Computed values

KRbSe3 (Cmc21, No. 36); r²SCAN+rVV10; density: 3.83 g/cm³; energy above competing phases: -3 meV/atom; cohesive energy: 2.94 eV/atom
CsBiO2 (P4mm); r2SCAN; density: 6.60 g/cm³; cohesive energy: 3.37 eV/atom
NbSnS2 (P63/mmc, No. 194); r²SCAN+rVV10; density: 5.48 g/cm³; energy above competing phases: -20 meV/atom; cohesive energy: 5.11 eV/atom; states at Fermi level: 0.27 per eV per atom; vs experiment: density 5.51 g/cm³ (X-ray density, X-ray powder diffraction)
BaPt2P2 (P4/mmm); r2SCAN; density: 9.50 g/cm³; energy above competing phases: 186 meV/atom; cohesive energy: 4.89 eV/atom; states at Fermi level: 0.65 per eV per atom
TaScSr2O6 (I4/m, No. 87); r2SCAN; density: 6.30 g/cm³; energy above competing phases: -73 meV/atom; cohesive energy: 6.76 eV/atom
AlCr2VC2 (P63/mmc, No. 194); r2SCAN; density: 5.27 g/cm³; energy above competing phases: -14 meV/atom; cohesive energy: 5.38 eV/atom; states at Fermi level: 0.48 per eV per atom
Sr2CaP2 (Cmc21); r2SCAN; density: 3.06 g/cm³; energy above competing phases: 21 meV/atom; cohesive energy: 3.77 eV/atom
TiCoKO4 (C2, No. 5); r²SCAN+rVV10; density: 3.90 g/cm³; energy above competing phases: 18 meV/atom; cohesive energy: 5.56 eV/atom
PtYSi (P-6m2, No. 187); r2SCAN; density: 8.66 g/cm³; energy above competing phases: 44 meV/atom; cohesive energy: 6.07 eV/atom; states at Fermi level: 0.68 per eV per atom
ScTlTe2 (P63/mmc, No. 194); r²SCAN+rVV10; density: 6.65 g/cm³; cohesive energy: 3.95 eV/atom
MoNCl (C2/m, No. 12); vdW-DF-cx; density: 4.91 g/cm³; energy above competing phases: 238 meV/atom; states at Fermi level: 0.50 per eV per atom
Tl2Sb (I4/mcm); r2SCAN; density: 9.14 g/cm³; energy above competing phases: 62 meV/atom; cohesive energy: 2.21 eV/atom; states at Fermi level: 0.35 per eV per atom
CuBeSe2 (P-4m2); r2SCAN; density: 5.15 g/cm³; energy above competing phases: 43 meV/atom; cohesive energy: 3.71 eV/atom; states at Fermi level: 0.54 per eV per atom
TlCsTeS2 (Cmc21, No. 36); r²SCAN+rVV10; density: 5.44 g/cm³; cohesive energy: 3.00 eV/atom
Sn3NiNa2K (Cmcm, No. 63); r²SCAN+rVV10; density: 4.12 g/cm³; energy above competing phases: 104 meV/atom; cohesive energy: 2.83 eV/atom; states at Fermi level: 0.24 per eV per atom
monoclinic samarium dititanate; r2SCAN; density: 6.34 g/cm³; energy above competing phases: -26 meV/atom
HgGeB2O6 (R-3, No. 148); r2SCAN; density: 6.46 g/cm³; energy above competing phases: 21 meV/atom; cohesive energy: 5.27 eV/atom
SnTaSe2 (P-6m2); r²SCAN+rVV10; density: 8.17 g/cm³; energy above competing phases: 5 meV/atom; cohesive energy: 5.00 eV/atom; states at Fermi level: 0.30 per eV per atom
Lu2YS4 (Cmmm); PBEsol; density: 6.21 g/cm³; states at Fermi level: 0.22 per eV per atom
Nb3PTe3 (P63/m, No. 176); r2SCAN; density: 6.92 g/cm³; energy above competing phases: 43 meV/atom; cohesive energy: 4.92 eV/atom; states at Fermi level: 0.37 per eV per atom
AuAgI2 (C2, No. 5); r2SCAN; density: 6.81 g/cm³; cohesive energy: 2.37 eV/atom
LiBaIn2P3 (P63/mmc); r2SCAN; density: 4.39 g/cm³; energy above competing phases: 181 meV/atom; cohesive energy: 3.25 eV/atom; states at Fermi level: 0.03 per eV per atom
dipotassium tritelluride (Pnma, No. 62); r2SCAN; density: 4.00 g/cm³; energy above competing phases: -30 meV/atom; cohesive energy: 2.57 eV/atom
Ca2Pd2Ge (Fdd2); r2SCAN; density: 5.67 g/cm³; energy above competing phases: -17 meV/atom; cohesive energy: 4.07 eV/atom; states at Fermi level: 0.23 per eV per atom
Ca3Sb2I6 (R-3m, No. 166); optB86b-vdW; density: 4.41 g/cm³; energy above competing phases: 37 meV/atom
Zn2Ag4Lu (I4/mmm, No. 139); r2SCAN; density: 9.86 g/cm³; energy above competing phases: 52 meV/atom; cohesive energy: 2.82 eV/atom; states at Fermi level: 0.47 per eV per atom
Sr3Si3H2 (Cmcm); PBEsol; density: 3.47 g/cm³; states at Fermi level: 0.34 per eV per atom
Bi2Ca (Cmcm, No. 63); r2SCAN; density: 8.13 g/cm³; energy above competing phases: 7 meV/atom; cohesive energy: 2.84 eV/atom; states at Fermi level: 0.29 per eV per atom
Al2CaSb2 (R-3m, No. 166); r²SCAN+rVV10; density: 3.98 g/cm³; energy above competing phases: 48 meV/atom; cohesive energy: 3.58 eV/atom
CdPd5Se (P4/mmm, No. 123); r2SCAN; density: 10.47 g/cm³; energy above competing phases: -31 meV/atom; cohesive energy: 3.76 eV/atom; states at Fermi level: 0.34 per eV per atom
Hg2CdBr2F4 (P-3m1); r²SCAN+D4; density: 6.46 g/cm³; energy above competing phases: 87 meV/atom
ScZnKSe3 (P21/m, No. 11); r²SCAN+rVV10; density: 4.14 g/cm³; cohesive energy: 3.99 eV/atom